Simulation summary

[MACE-MPA-0 (machine-learned potential)] barium zinc bismuth phosphide Ba4Zn2Bi3P in Cm, no. 8: lowest optical phonon frequency at Γ (imaginary shown as negative) = 38.47 cm^-1
[MACE-MPA-0 (machine-learned potential)] RhPd2Sn in P4/mmm, on the lattice of RhNi2Sn: lowest optical phonon frequency at Γ (imaginary shown as negative) = 167.5 cm^-1